Calculated properties

Calculations on the reaction O-[C8H11O2Si]* + HfCl4 → O-HfCl3* + [C8H11O2Si]Cl at a full inhibitor layer of trimethoxy(phenyl)silane (bound by SiPh(OMe)3 + H* → SiC8H11O2* + CH4O; 2.1 per nm²) on amorphous SiO2 with 4.1 OH per nm² (1.45 nm² cell) with ωB97M-V//r2SCAN+rVV10 (remark: not checked against measurements; one patch of a glass that a learned potential made; the slab has a lower form) yield a transition-state energy (relative to the separated reactants) of 0.89 eV, an activation barrier (from the adsorbed state) of 2.54 eV, a reaction energy (from the separated reactants to the adsorbed products) of 0.07 eV and a reaction energy (from the separated reactants to the separated products) of 0.83 eV.
Calculations on the reaction HfCp(NMe2)3 → C11H22HfN3* + H* (by C-H scission; HfCp(NMe2)3 = (cyclopentadienyl)tris(dimethylamido)hafnium) at a full inhibitor layer of 1-hexyne (bound by BuCCH → C6H9* + ½ H2; 6.3 per nm²), less one molecule per cell, on bare Ru(0001) (1.57 nm² cell) with r2SCAN+rVV10 (remark: not checked against measurements; from a constrained structure, not a true saddle) yield a transition-state energy (relative to the separated reactants) of 4.30 eV, an activation barrier (from the adsorbed state) of 4.90 eV and a shift of the transition-state energy by the inhibitor (inhibited less uninhibited surface, each at its best site) of 7.36 eV.
Calculations on the reaction Hf(NMe2)4 → Hf(NMe2)3* + NMe2* (Hf(NMe2)4 = tetrakis(dimethylamido)hafnium) at a full inhibitor layer of ethanol (bound by EtOH + OH* → C2H5O* + H2O; 5.6 per nm²), less one molecule per cell, on Cu₂O(100) with 5.6 bridging OH per 100 Å² (model for the native oxide on copper) (1.43 nm² of surface per supercell) with HSE06-D3(BJ)//r2SCAN+rVV10 (remark: not checked against measurements; an unconfirmed saddle) yield a transition-state energy (relative to the separated reactants) of 1.57 eV and an activation barrier (from the adsorbed state) of 2.30 eV.
With optB88-vdW//r2SCAN+rVV10, we obtain for the reaction [C3H8N]* + HfCl4 → Cl* + [C3H8N]HfCl3* at a full inhibitor layer of trimethylamine (bound by NMe3 → C3H8N* + ½ H2; 3.4 per nm²) on clean (110) facet of W (1.48 nm² of surface per supercell) (remark: not checked against measurements; includes a rearrangement of the surface; the top may be a constrained point on the way into the layer) a transition-state energy (relative to the separated reactants) of -0.13 eV and an activation barrier (from the adsorbed state) of 0.43 eV.
Calculations on the reaction O-H* + MoCl5 → O-MoCl4* + HCl at a full inhibitor layer of butylphosphonic acid (bound by BuPO3H2 + OH* → PC4H10O3* + H2O; 5.4 per nm²), less one molecule per cell, on a-Al₂O₃ (7.2 OH/nm²) (1.11 nm² of surface per supercell) with optB88-vdW//r2SCAN+rVV10 (remark: not checked against measurements; from a constrained structure, not a true saddle; one patch of a glass that a learned potential made; the reference layer relaxed to a lower form; the slab has a lower form; the true top may be higher) yield a transition-state energy (relative to the separated reactants) of 1.23 eV, an activation barrier (from the adsorbed state) of 2.74 eV and a shift of the transition-state energy by the inhibitor (inhibited less uninhibited surface, each at its best site) of 2.46 eV.
Calculations on the reaction Si-CH3 + H2O → Si-OH + CH4 of one molecule with one Si-CH3 bond in Si₂₂C₂₂O₃₃H₆₆ supercell representing low-k OSG (SiCOH) with one terminal methyl per Si (1.84 Å bond selected for a low-energy activated complex, first shell of 3 O and 1 C for the attacked Si, 3 H and 1 Si for the leaving C, Si–C–neighbor angles 111°, 111°, 112°) with r2SCAN+rVV10 (remark: barely checked against measurements; the glass is a bond-switching model; probably about 0.2 eV too low, to judge by coupled cluster on molecules) yield a transition-state energy (relative to the free gas and the empty glass) of 1.48 eV and an activation barrier (from the molecule's lowest state beside the bond) of 1.92 eV.
With rev-vdW-DF2//r2SCAN+rVV10, we obtain for the reaction [C2H5O]* + Mo(NtBu)2(NMe2)2 → NMe2* + [C2H5O]Mo(NtBu)2(NMe2) (Mo(NtBu)2(NMe2)2 = bis(tert-butylimido)bis(dimethylamido)molybdenum) at a full inhibitor layer of ethanol (bound by EtOH → C2H5O* + ½ H2; 5.9 per nm²) on bare Mo(110) (1.54 nm² cell) (remark: not checked against measurements; from a constrained structure, not a true saddle) a transition-state energy (relative to the separated reactants) of 1.34 eV and an activation barrier (from the adsorbed state) of 1.98 eV.
Calculations on the reaction Ru(tmm)(CO)3 → Ru(tmm)(CO)2* + CO* (Ru(tmm)(CO)3 = tricarbonyl(trimethylenemethane)ruthenium) at a full inhibitor layer of acetic acid (bound by AcOH → C2H3O2* + ½ H2; 6.8 per nm²) on clean (0001) facet of Co (1.47 nm² of surface per supercell) with r2SCAN+rVV10 (remark: not checked against measurements; a structure isn't fully relaxed; a surface atom is drawn up, over an unknown barrier; from a constrained structure, not a true saddle; the inhibitors move aside, over an unknown barrier) yield a transition-state energy (relative to the separated reactants) of 2.96 eV, an activation barrier (from the adsorbed state) of 3.30 eV and a shift of the transition-state energy by the inhibitor (inhibited less uninhibited surface, each at its best site) of 5.64 eV.
With rev-vdW-DF2//r2SCAN+rVV10, we obtain for the reaction Hf(NEtMe)4 → Hf(NEtMe)3* + NEtMe* (Hf(NEtMe)4 = tetrakis(ethylmethylamido)hafnium) at a full inhibitor layer of 3-hexyne (bound by hexyne → C6H9* + ½ H2; 2.7 per nm²), less one molecule per cell, on bare Cu(111) (1.48 nm² cell) (remark: not checked against measurements; the inhibitors move aside, over an unknown barrier) a transition-state energy (relative to the separated reactants) of 1.40 eV, an activation barrier (from the adsorbed state) of 2.30 eV, a shift of the transition-state energy by the inhibitor (inhibited less uninhibited surface, each at its best site) of 2.26 eV and a reaction energy (from the separated reactants to the adsorbed products) of 0.70 eV.
With r2SCAN on r2SCAN+rVV10 geometries, we obtain for the reaction Si-N + H2 → Si-H + H-N of one molecule with one Si-N bond in amorphous silicon nitride with excess silicon and 13 at.% incorporated H (SiN:H, simulated as Si₅₂N₅₆H₁₆) (local geometry of one bond selected for a low transition state: length 1.85 Å, Si–N–Si angles involving it 110° and 131°, 4 N nearest neighbours at the attacked Si, 3 Si at the leaving N) (remark: barely checked against measurements; the glass is a bond-switching model; probably about 0.2 eV too low, to judge by coupled cluster on molecules) a transition-state energy (relative to the free gas and the empty glass) of 1.30 eV and an activation barrier (from the molecule's lowest state beside the bond) of 1.31 eV.
Calculations on the reaction Si-N + H2 → Si-H + H-N of one molecule with one Si-N bond in hydrogenated amorphous silicon carbonitride (a-SiCN:H, 39 at.% H, Si₃₆N₂₂C₂₈H₅₄ cell) (at one Si–N bond (1.79 Å) chosen for its low-lying transition state, where the attacked Si has 1 N and 3 C neighbors and the leaving N has 3 Si, at 106° and 115° to the bond) with r2SCAN+rVV10 (remark: barely checked against measurements; the glass is a bond-switching model; other bonds change too; probably about 0.2 eV too low, to judge by coupled cluster on molecules; the highest of 2 saddles) yield a transition-state energy (relative to the free gas and the empty glass) of 1.64 eV and an activation barrier (from the molecule's lowest state beside the bond) of 1.74 eV.
Calculations on the reaction N-H* + Mo(NtBu)2(NMe2)2 → N-Mo(NtBu)2(NMe2)* + HNMe2 (Mo(NtBu)2(NMe2)2 = bis(tert-butylimido)bis(dimethylamido)molybdenum) at a full inhibitor layer of acetylacetone (enol) (bound by Hacac + NH2* → C5H7O2* + NH3; 3.4 per nm²) on amorphous Si₃N₄ film surface with NH₂ and NH site densities of 4.3 and 4.3 nm⁻², respectively (1.16 nm² of surface per supercell) with optB88-vdW//r2SCAN+rVV10 (remark: not checked against measurements; from a constrained structure, not a true saddle; its edge-sharing tetrahedra may be unusually reactive; one patch of a glass that a learned potential made; the slab has a lower form) yield a transition-state energy (relative to the separated reactants) of 6.37 eV and a shift of the transition-state energy by the inhibitor (inhibited less uninhibited surface, each at its best site) of 6.94 eV.
Calculations on the reaction [CO2]H* + RuO4 → [CO2]ORuO2(OH)* at a full inhibitor layer of HCOOH (bound by HCOOH → CHO2* + ½ H2; 5.6 per nm²) on clean TiN(100) surface (1.78 nm² of surface per supercell) with rev-vdW-DF2//r2SCAN+rVV10 (remark: not checked against measurements; its electronic state is in doubt) yield a transition-state energy (relative to the separated reactants) of -0.11 eV and a reaction energy (from the separated reactants to the adsorbed products) of -1.93 eV.
Calculations on the reaction O-H* + Hf(NMe2)4 → O-Hf(NMe2)3* + HNMe2 (Hf(NMe2)4 = tetrakis(dimethylamido)hafnium) at a full inhibitor layer of bis(dimethylamino)dimethylsilane (bound by SiMe2(NMe2)2 + H* → SiC4H12N* + C2H7N; 2.0 per nm²) on amorphous TiO2 with 4.1 OH per nm² (1.46 nm² cell) with r2SCAN+rVV10 (remark: not checked against measurements; from a constrained structure, not a true saddle; one patch of a glass that a learned potential made; the true top may be higher) yield a transition-state energy (relative to the separated reactants) of -0.19 eV, an activation barrier (from the adsorbed state) of 0.68 eV and a shift of the transition-state energy by the inhibitor (inhibited less uninhibited surface, each at its best site) of 1.99 eV.
Calculations on the reaction Si-O + H2 → Si-H + H-O of one molecule with one Si-O bond in non-crystalline HfSiO₄ (3-bond average, typical sites) with PBE0-D3(BJ) on r2SCAN+rVV10 geometries (remark: barely checked against measurements; a learned potential made the glass; probably about 0.2 eV too low, to judge by coupled cluster on molecules; the search is unsure in glasses with a metal; at some sites the attacked bond doesn't fully break; at some sites a higher saddle may lie on the way) yield a transition-state energy (relative to the free gas and the empty glass) of 2.55 eV and an activation barrier (from the molecule's lowest state beside the bond) of 2.65 eV.
With PBE0-D3(BJ) on r2SCAN+rVV10 geometries, we obtain for the reaction B-O + H2 → B-H + H-O of one molecule with one B-O bond in borophosphosilicate glass with three B and two P to 14 Si (modelled as Si28B6P4O75) (at one 1.35 Å bond picked as typical, with the attacked B bonded to 3 O, and the leaving O to 1 B and 1 Si at an angle of 149° to the bond) (remark: barely checked against measurements; the glass is a bond-switching model; probably about 0.2 eV too low, to judge by coupled cluster on molecules; the attacked bond doesn't fully break) a transition-state energy (relative to the free gas and the empty glass) of 2.09 eV and an activation barrier (from the molecule's lowest state beside the bond) of 2.20 eV.
With rev-vdW-DF2 on r2SCAN+rVV10 geometries, we obtain for the reaction Si-CH3 + NH3 → Si-NH2 + CH4 of one molecule with one Si-CH3 bond in hydrogenated a-SiC containing 42 atom % H (Si₄₀C₄₄H₆₀ supercell) (at one 1.87 Å bond picked for a low transition state, with the attacked Si bonded to 1 H and 3 C, and the leaving C to 3 H and 1 Si at angles of 107°, 112° and 114° to the bond) (remark: barely checked against measurements; the glass is a bond-switching model; probably about 0.2 eV too low, to judge by coupled cluster on molecules) a transition-state energy (relative to the free gas and the empty glass) of 1.76 eV and an activation barrier (from the molecule's lowest state beside the bond) of 1.75 eV.
Calculations on the reaction O-H* + HfCl4 → O-HfCl3* + HCl at a full inhibitor layer of butylamine (bound by BuNH2 + OH* → C4H10N* + H2O; 4.2 per nm²), less one molecule per cell, on a-HfO₂ (6.7 OH/nm²) (1.19 nm² of surface per supercell) with ωB97M-V//r2SCAN+rVV10 (remark: not checked against measurements; an unconfirmed saddle; one patch of a glass that a learned potential made) yield a transition-state energy (relative to the separated reactants) of -1.12 eV, an activation barrier (from the adsorbed state) of 1.14 eV and a shift of the transition-state energy by the inhibitor (inhibited less uninhibited surface, each at its best site) of 0.49 eV.
Calculations on the reaction S-S + HF → S-F + H-S of one molecule with one S-S bond in non-crystalline GeS₂ (3-bond average, typical sites) with r2SCAN on r2SCAN+rVV10 geometries (remark: barely checked against measurements; a learned potential made the glass; probably about 0.2 eV too low, to judge by coupled cluster on molecules; many such bonds gave no path; at some sites a higher saddle may lie on the way) yield a transition-state energy (relative to the free gas and the empty glass) of 2.36 eV and an activation barrier (from the molecule's lowest state beside the bond) of 2.60 eV.
With ωB97M-V//r2SCAN+rVV10, we obtain for the reaction O-H* + Ru(EtCp)2 → O-Ru(EtCp)* + EtCpH (Ru(EtCp)2 = bis(ethylcyclopentadienyl)ruthenium) at a full inhibitor layer of aniline (bound by aniline + OH* → C6H6N* + H2O; 2.3 per nm²) on monoclinic ZrO₂(-111), hydroxylated (4.5 bridging OH per nm²) (1.33 nm² of surface per supercell) (remark: not checked against measurements; from a constrained structure, not a true saddle) a transition-state energy (relative to the separated reactants) of 1.16 eV, an activation barrier (from the adsorbed state) of 2.35 eV and a shift of the transition-state energy by the inhibitor (inhibited less uninhibited surface, each at its best site) of 0.15 eV.
With optB88-vdW//r2SCAN+rVV10, we obtain for the reaction N-H* + GeCl4 → N-GeCl3* + HCl on amorphous Si2N2O with 1.7 NH2, 3.4 OH and 3.4 NH per nm² (1.18 nm² cell) (remark: r2SCAN+rVV10 missed its lab check on barriers; its edge-sharing tetrahedra may be unusually reactive; one patch of a glass that a learned potential made; the slab has a lower form) a transition-state energy (relative to the separated reactants) of -0.10 eV.